DFT-r2SCAN run on Zr3Co2Zn9 in Immm finished: site-averaged Co spin moment (incl. induced contributions) = 1.07 Bohr magnetons
DFT-r2SCAN run on ScCo2Al in P4/mmm (remark: The state that began with all its spins parallel has moments of quite other sizes, and lies 21 meV per spin above this order in r2SCAN, which is far less than in the model. So its spins don't follow the model, and none of these values can be relied on) finished: site-averaged Co spin moment (incl. induced contributions) = 0.50 Bohr magnetons
DFT-r2SCAN run on MnAl12 in Im-3 finished: site-averaged Mn spin moment (incl. induced contributions) = 1.12 Bohr magnetons
DFT-r2SCAN run on RhRuO4 in I41md (remark: The state that began with all its spins parallel has lost its moments, and lies 21 meV per spin above this order in r2SCAN, which is far less than parallel spins do in the model. So its spins don't follow the model, and none of these values can be relied on) finished: site-averaged Ru spin moment (incl. induced contributions) = 0.55 Bohr magnetons
DFT-r2SCAN run on Sc2TiCo2 in Immm finished: site-averaged Ti spin moment (incl. induced contributions) = 0.45 Bohr magnetons, site-averaged Co spin moment (incl. induced contributions) = 0.20 Bohr magnetons
DFT-r2SCAN run on Ti2Cr3Fe in R-3m finished: site-averaged Cr spin moment (incl. induced contributions) = 0.80 Bohr magnetons, site-averaged Fe spin moment (incl. induced contributions) = 1.3 Bohr magnetons
DFT-r2SCAN run on LaYFe2Si2 in P4mm finished: site-averaged Fe spin moment (incl. induced contributions) = 1.35 Bohr magnetons
DFT-r2SCAN run on W2Co in I4/mcm (remark: The state that began with all its spins parallel has lost its moments, and lies 2.5 meV per spin above this order in r2SCAN, which is far less than parallel spins do in the model. So its spins don't follow the model, and none of these values can be relied on) finished: site-averaged Co spin moment (incl. induced contributions) = 0.51 Bohr magnetons
DFT-r2SCAN run on MgZr2Co2 in Immm finished: site-averaged Co spin moment (incl. induced contributions) = 0.52 Bohr magnetons
DFT-r2SCAN run on Y2NiRu in Fm-3m finished: site-averaged Ni spin moment (incl. induced contributions) = 0.33 Bohr magnetons, site-averaged Ru spin moment (incl. induced contributions) = 0.18 Bohr magnetons
DFT-r2SCAN run on Ba2FeO4 in I4/mmm finished: site-averaged Fe spin moment (incl. induced contributions) = 3.94 Bohr magnetons
DFT-r2SCAN run on V4Ni5 in I4/mmm finished: site-averaged V spin moment (incl. induced contributions) = 1.02 Bohr magnetons
DFT-r2SCAN run on SrZnMnSe3 in Cmcm finished: site-averaged Mn spin moment (incl. induced contributions) = 5 Bohr magnetons